Al3Ga2NP4 (Imm2) by GFN1-xTB (tight binding) → bulk modulus 72 GPa
AgHg2AlTe4 (I-42m) by PBEsol → bulk modulus 46 GPa
TaNbO$_5$ (Cm) by MACE-MPA-0 (machine-learned potential) → bulk modulus 67 GPa
Y$_2$ScH$_3$I$_6$ (Cm) by rVV10 → bulk modulus 30 GPa
Ni$_4$Au$_2$CuAgPb$_8$ (C2/m) by MACE-MPA-0 (machine-learned potential) → bulk modulus 60 GPa
Fe$_2$CoNi$_3$ (P-3m1) by PBEsol → bulk modulus 213 GPa
CaBiO$_3$ (R-3) by MACE-MPA-0 (machine-learned potential) → bulk modulus 106 GPa
Rb$_2$AsOF$_5$ (I4mm) by SevenNet-l3i5 (machine-learned potential) → bulk modulus 14 GPa
YLaSiO5 (Pc) by PBEsol → bulk modulus 109 GPa
Fe$_3$Co$_4$ (I4/mmm) by MACE-MPA-0 (machine-learned potential) → bulk modulus 206 GPa
Pt$_2$Pd$_7$ (P-62m) by EAM (force field) → bulk modulus 174 GPa
Ti10PdPt (C2/m) by r²SCAN → bulk modulus 134 GPa
Rb$_2$Na$_4$AsP (Pmm2) by r²SCAN → bulk modulus 16 GPa
RhNi$_4$ (I4/mmm) by PBEsol → bulk modulus 236 GPa
Ti$_2$PdSi$_2$ (P4/mbm) by PET-OMAD-S (machine-learned potential) → bulk modulus 154 GPa
YScIn$_2$N$_4$ (C2/m) by PBEsol → bulk modulus 182 GPa
Ti4Ta2MoWAl16 (Pm) by PET-OMAD-S (machine-learned potential) → bulk modulus 119 GPa
V$_3$PtN (C2/m) by PET-OMat-S (machine-learned potential) → bulk modulus 226 GPa
Ru3Ir2Co (P-3m1) by SevenNet-l3i5 (machine-learned potential) → bulk modulus 234 GPa
Ta$_4$VMo (I4/mmm) by r²SCAN → bulk modulus 209 GPa
Cd$_2$Mg$_3$ZnS$_6$ (Pm) by PET-OMAD-S (machine-learned potential) → bulk modulus 60 GPa
Ni$_5$Ga$_2$Si (I4/mmm) by SevenNet-0 (machine-learned potential) → bulk modulus 197 GPa
Sc$_5$Rh$_4$Sn (P4/mmm) by PET-OMAD-S (machine-learned potential) → bulk modulus 113 GPa
K2H4CdCr2O10 (P-1) by PBEsol → bulk modulus 37 GPa
Na$_4$H$_4$Cl$_5$F$_3$ (Cm) by PET-MAD-S 1.6+D3(BJ) (machine-learned potential) → bulk modulus 19 GPa
K$_7$RbPd$_4$S$_4$Se$_4$ (P1) by MACE-MPA-0+D3(BJ) (machine-learned potential) → bulk modulus 33 GPa
In$_2$SbP (P-4m2) by PBEsol → bulk modulus 52 GPa
YScIrZn (F-43m) by PBEsol → bulk modulus 114 GPa
TiIrGe (P-6m2) by PBEsol → bulk modulus 212 GPa
Ag$_2$Cu$_7$ (R-3) by EAM (force field) → bulk modulus 144 GPa
AuAg$_4$ (I4/m) by PET-MAD-S 1.6 (machine-learned potential) → bulk modulus 92 GPa
ZrTiPd (I4mm) by PBEsol → bulk modulus 143 GPa